DFT results

Calculations on orthorhombic HI (Cmc2_1) with HSE06+D3 yield a ΔEf of 0.00 eV/atom. With rev-vdW-DF2, we obtain for rhombohedral ErLiS2 (R-3m) a ΔEf of -1.94 eV/atom. With r²SCAN+U, we obtain for triclinic CoO3V (P-1) a ΔEf of -2.00 eV/atom. Calculations on cubic F4Si (I-43m) with GGA-PBE yield a ΔEf of -3.15 eV/atom. With r²SCAN, we obtain for hexagonal N2S4Sc3Zr3 (P-6m2) a ΔEf of -1.97 eV/atom. With r²SCAN, we obtain for hexagonal C4HfTa2U (P6_3/mmc) a ΔEf of -0.54 eV/atom. With r²SCAN, we obtain for CdAlGeN3 (Cc) a ΔEf of -0.62 eV/atom. With r²SCAN+U, we obtain for hexagonal BaMg2Mo3O12 (P6_3/m) a ΔEf of -2.46 eV/atom. With PBE0, we obtain for rhombohedral BrF6K (R-3m) a ΔEf of -1.42 eV/atom. With r²SCAN, we obtain for Li3Eu4As3F2 (R3m) a ΔEf of -1.88 eV/atom. Calculations on trigonal B4Ca3Li6O12 (P312) with r²SCAN yield a ΔEf of -2.64 eV/atom. With r²SCAN+rVV10, we obtain for cubic H6Rb2Si (Fm-3m) a ΔEf of -0.28 eV/atom. With r²SCAN+rVV10, we obtain for monoclinic Cs3CuO3 (C2/m) a ΔEf of -1.21 eV/atom. With r²SCAN, we obtain for trigonal CaCl6LiRh (P-31c) a ΔEf of -1.72 eV/atom. Calculations on rhombohedral BiNa3S3 (R3c) with GGA-PBE yield a ΔEf of -0.88 eV/atom. With r²SCAN+rVV10, we obtain for tetragonal Cl4Cs2Yb (I4/mmm) a ΔEf of -2.53 eV/atom.